Calculated properties

Compound & Space group & Theory & Remark & Result \\
\hline
LaPtSn3 & P21/m & r2SCAN & - & formation energy -0.70 eV/atom \\
TiMo$_2$Ge$_6$ & C222, #21 & r2SCAN & - & plasma frequency 1.95 eV; rms Fermi velocity 2.62 ×10⁵ m/s; resistivity times mean free path 37.5 ×10⁻¹⁶ Ω m²; lowest plasma frequency 1.94 eV; highest plasma frequency 1.95 eV; resistivity times mean free path along best axis 34.8 ×10⁻¹⁶ Ω m² \\
Ag$_3$MnSc$_3$S$_8$ & R$\bar{3}$m, #166 & r2SCAN & - & electron effective mass 1.00 m_e \\
SrPdGaSn & R3m, #160 & r2SCAN & - & plasma frequency 4.67 eV; rms Fermi velocity 6.96 ×10⁵ m/s; resistivity times mean free path 17.1 ×10⁻¹⁶ Ω m²; lowest plasma frequency 3.50 eV; highest plasma frequency 5.15 eV; resistivity times mean free path along best axis 14.6 ×10⁻¹⁶ Ω m² \\
NiAl6Ge2 & P-62m & r2SCAN & - & electrons per atom (filled shells, Ni 3d) 8.9; band centre from the Fermi level (filled shells, Ni 3d) -3.22 eV; electrons per atom (filled shells, Al 3p) 2.0; band centre from the Fermi level (filled shells, Al 3p) -5.01 eV; electrons per atom (filled shells, Ge 4s) 1.3; band centre from the Fermi level (filled shells, Ge 4s) -9.01 eV \\
FeCu$_4$Au$_5$ & P4/mmm, #123 & r2SCAN & - & plasma frequency 6.11 eV; rms Fermi velocity 7.60 ×10⁵ m/s; resistivity times mean free path 10.6 ×10⁻¹⁶ Ω m²; lowest plasma frequency 4.55 eV; highest plasma frequency 6.76 eV; resistivity times mean free path along best axis 8.53 ×10⁻¹⁶ Ω m² \\
Au5ZnBi & P4/mmm & r2SCAN & - & elastic constant (C11) 129 GPa; elastic constant (C12) 105 GPa; elastic constant (C13) 94.8 GPa; elastic constant (C33) 143 GPa; elastic constant (C44) 26.0 GPa; elastic constant (C66) 40.4 GPa \\
MgRhP & P$\bar{6}$2m, #189 & r2SCAN & - & mean Bader charge (Mg) 1.67 e; mean Bader charge (Rh) -0.54 e; mean Bader charge (P) -1.13 e \\
cubic Laves phase ZrNi$_2$ & - & r2SCAN & - & plasma frequency 3.46 eV; rms Fermi velocity 2.53 ×10⁵ m/s; resistivity times mean free path 10.8 ×10⁻¹⁶ Ω m² \\
Y$_2$Fe$_3$Ru & P6$_3$/mmc, #194 & r2SCAN & - & unscreened plasma energy of free electrons 2.61 eV; least unscreened plasma energy over polarisations 2.36 eV; lowest plasmon 8.37 eV; plasmonic quality −ε1/ε2 at 633 nm 0.08; sunlight absorbed by an opaque piece 41 %; daylight through a 10 nm film 22 % \\
TaCu & Pmmn, #59 & r2SCAN & - & interband ε2 (3 eV) 26; interband ε2 (5 eV) 11 \\
lanthanum borate & Ama2, #40 & r2SCAN & - & nearest neighbours (B–O) 1.37 Å; nearest neighbours (La–O) 2.36 Å \\
La$_2$NiSn$_6$ & Amm2, #38 & r2SCAN & - & shear modulus 42.1 GPa; Young's modulus 104 GPa; Poisson ratio 0.23; density 7.25 g/cm³; hydrostatic bulk modulus 65.3 GPa; universal anisotropy index 0.12 \\
Mg$_3$Ag$_5$In & P6$_3$/mcm, #193 & r2SCAN & - & interband ε2 (3 eV) 6.8; interband ε2 (5 eV) 2.3 \\
BaCaSe$_2$ & P4/nmm, #129 & r²SCAN+rVV10 & - & quadrupole coupling size (Ca) 2.23 MHz; highest NQR line (Ca) 0.478 MHz \\
Sc$_2$Ni$_2$Si & Immm, #71 & r2SCAN & - & shear modulus 47.1 GPa; Young's modulus 126 GPa; Poisson ratio 0.34; density 5.12 g/cm³; hydrostatic bulk modulus 127 GPa; universal anisotropy index 1.8 \\
Nb$_3$Co$_5$ & Cmmm, #65 & r2SCAN & - & formation energy -0.03 eV/atom \\
Sr$_3$Ni$_2$Cu$_2$Sb$_4$ & P$\bar{3}$m1, #164 & r²SCAN+rVV10 & - & states at the Fermi level 0.49 per eV per atom \\
Y$_2$ScCrS$_6$ & P2$_1$/c, #14 & r2SCAN & - & electron mass (at 3° from the normal to the ab plane) 0.98 m_e; electron mass (along b) 3.4 m_e; electron mass (at 3° from a) 6.7 m_e \\
Li$_2$Pb$_9$(P$_4$O$_{13}$)$_2$(P$_2$O$_7$)$_2$ & P$\bar{1}$, #2 & r²SCAN shifted to the HSE06 gap+SOC & - & refractive index at long wavelengths 1.84; electronic permittivity 3.40; refractive index at 589 nm 1.88; birefringence at long wavelengths 0.018; birefringence at 589 nm 0.019; Abbe number 35 \\
Sr$_2$In$_{12}$Ga & P4/nbm, #125 & r2SCAN & - & electrons per atom (filled shells, In 5s) 1.2; band centre from the Fermi level (filled shells, In 5s) -5.46 eV; electrons per atom (filled shells, In 5p) 2.1; band centre from the Fermi level (filled shells, In 5p) -3.05 eV; electrons per atom (filled shells, Ga 4s) 1.1; band centre from the Fermi level (filled shells, Ga 4s) -6.43 eV \\
Sr$_3$Pd$_3$Si & C2/m, #12 & r2SCAN & - & states at the Fermi level per eV per atom of its element (Sr 4d) 0.35; states at the Fermi level per eV per atom of its element (Pd 4d) 0.15; states at the Fermi level per eV per atom of its element (Si 3p) 0.57 \\
KLi2CeCl6 & R3 & HSE06 & - & calculated least direct gap 4.85 eV \\
TiNb2Au & P4mm & r2SCAN & - & absorption of a small sphere in water (400 to 700 nm) 14 μm²/μm³; absorption of a small sphere in water (700 to 1350 nm) 3.8 μm²/μm³ \\
TaCo$_3$ & I4/mmm, #139 & r2SCAN & - & plasma frequency 3.26 eV; rms Fermi velocity 3.40 ×10⁵ m/s; resistivity times mean free path 18.8 ×10⁻¹⁶ Ω m²; lowest plasma frequency 2.94 eV; highest plasma frequency 3.41 eV; resistivity times mean free path along best axis 18.6 ×10⁻¹⁶ Ω m² \\
BaCu2Sb2Se6 & P-1 & r²SCAN+rVV10 shifted to the HSE06 gap & - & refractive index at 589 nm (at 48° from c) 3.17; refractive index at 589 nm (at 29° from a) 3.69; refractive index at 589 nm (at 29° from b) 3.67 \\
Te$_2$BrCl & C2/m, #12 & r²SCAN+rVV10 & - & nearest neighbours (Te–Cl) 2.42 Å; nearest neighbours (Te–Te) 2.90 Å; nearest neighbours (Te–Br) 2.94 Å \\
K$_3$YBi$_2$Se$_6$ & C2/m, #12 & r²SCAN+rVV10 & - & electron density of states mass 0.89 m_e; effective density of conduction states at 300 K 2.1e+19 per cm³; distance to the next conduction band 0.85 eV; hole mass 0.89 m_e; hole density of states mass 5.7 m_e; effective density of valence states at 300 K 3.4e+20 per cm³ \\
Sr$_4$Zn$_3$Sb$_8$ & I$\bar{4}$2m, #121 & r²SCAN+rVV10 & - & volume 28.8 Å³/atom \\
manganese distannide & I4/mcm, #140 & r2SCAN & metallic, and in good metals electrons carry most of the heat & bulk over shear modulus 1.65; longitudinal sound speed 3.68 km/s; transverse sound speed 2.13 km/s; mean sound speed 2.37 km/s; Debye temperature 253 K; minimum lattice thermal conductivity 0.57 W/(m K) \\
C$_{11}$H$_{13}$ClN$_2$O$_5$S & P$\bar{1}$, #2 & r²SCAN+rVV10 & - & quadrupole coupling size (Cl) 69.0 MHz; highest NQR line (Cl) 34.5 MHz \\
BaYSn$_2$ & P4/mmm, #123 & r2SCAN & - & unscreened plasma energy of free electrons 3.45 eV; least unscreened plasma energy over polarisations 3.06 eV; lowest plasmon 11.60 eV; sunlight absorbed by an opaque piece 49 %; daylight through a 10 nm film 28 %; width of hyperbolic range 0.00 eV \\